Calculated properties

At the GGA-PBEsol level, tetragonal ordered Ta$_{0.5}$Nb$_{0.5}$C in I4$_{1}$/amd shows a lowest optical phonon at the zone centre (negative if imaginary) of 156.4 cm⁻¹, a resistivity from phonons at 300 K (in the basal plane) of 17.32 μΩ cm, a resistivity from phonons at 300 K (along c) of 19.56 μΩ cm, an electron-phonon coupling constant λ of 0.793 and an electrons' mean free path at 300 K of 4.222 nm.